DFT results

With MVS, we obtain for neutral antisite Ti on the Co sublattice (8-fold site) in Al3Co4Ti2 (P-3m1, trigonal) (36-atom cell) a density of electronic states g(E) within roughly 0.4 eV on either side of the Fermi level of 0.497 states/eV per atom, a spin polarization near the Fermi level of 17.09 %, a total spin magnetic moment of the cell of 16.22 Bohr magnetons and a highest spin magnetic moment among all atomic sites of 1.349 Bohr magnetons. Calculations on a neutral vacancy on the Mg sublattice (next to 4 S) in ordered Mg0.5Zn0.5S0.75Se0.25 (Pm, monoclinic) (32-atom cell) with revPBE0 yield a calculated largest energy gap near the Fermi level of 3.184 eV, a calculated HOMO-LUMO gap of 0.659 eV, a total spin magnetic moment of the cell of 2 Bohr magnetons and a highest spin magnetic moment among all atomic sites of 0.468 Bohr magnetons. With HSE06, we obtain for a thin (001)-oriented layer of Sn7Au2Ni4 (about 8 Å thick (on the ordered crystal's own axes), with In for the outermost Sn) a calculated E_gap of 0.00 eV. Calculations on a thin (010)-oriented layer of Ni3Pt3Co (about 7 Å thick (on the ordered crystal's own axes), with Au for the outermost Pt) with r²SCAN yield a work function Φ of 4.95 eV. Calculations on Na3Sr3La3O2F16 (P1) (close pair) with vdW-DF-cx yield a calculated largest energy gap near the Fermi level of 3.764 eV and a calculated HOMO-LUMO gap of 3.764 eV. Calculations on the (010) surface of AgCd2GaSe4 (Cm) (8.4 Å film) with HSE03 yield a valence band maximum below the vacuum level of 5.99 eV. With r²SCAN, we obtain for IrIn2O6 (Pnnm) a density of electronic states g(E) within roughly 0.4 eV on either side of the Fermi level of 0.532 states/eV per atom. With HSE06, we obtain for a neutral vacancy on the Te sublattice (next to 1 Hg and 3 Zn) in ordered Hg0.25Zn0.75Se0.25Te0.75 (Amm2, orthorhombic) (32-atom cell, from the pure elements) (remark: doubtful: it includes the strain energy of another functional's geometry) a defect formation enthalpy ΔHf of 1.82 eV. With PET-OMat-S (machine-learned potential), we obtain for the (110) surface of YbVO4 (I41/amd) (7.4 Å film) a surface energy σ of 0.77 J/m². With PBEsol, we obtain for the (001) surface of CeO (Fm-3m) (14.8 Å film) a calculated E_gap of 0.00 eV. With HSE06, we obtain for the (010) surface of ordered In0.2Ga0.8As0.8Sb0.2 (Cm, monoclinic) (6.2 Å film) a surface energy σ of 0.62 J/m². With OFR2, we obtain for Ag2Au3Pt2 (C2/m, monoclinic) a density of electronic states g(E) within roughly 0.2 eV on either side of the Fermi level of 0.418 states/eV per atom. Calculations on the (11-20) surface of LaLi2NaP2 (P-3m1, trigonal) (6.4 Å film) with optB88-vdW yield a valence band maximum below the vacuum level of 3.66 eV. With r²SCAN, we obtain for an Al substitutional on In (site 3 of 5) in ordered In0.625Ga0.375P0.5As0.5 (P3m1, trigonal) (1 in 15) (remark: doubtful) a substitution energy of -0.67 eV. With PET-MAD-S 1.6 (machine-learned potential), we obtain for ordered In0.5Al0.5P0.25Sb0.75 (Cm, monoclinic) a wavenumber of the lowest-lying optical phonon at the Brillouin zone centre (negative if imaginary) of 41.96 1/cm. Calculations on In substituting for V (site 1 of 3) in HfV3O8 (Pmmm) (1 in 9) with r²SCAN yield a density of electronic states g(E) within roughly 0.4 eV on either side of the Fermi level of 0.294 states/eV per atom, a spin polarization near the Fermi level of 98.52 %, a total spin magnetic moment of the cell of 7 Bohr magnetons and a highest spin magnetic moment among all atomic sites of 0.996 Bohr magnetons.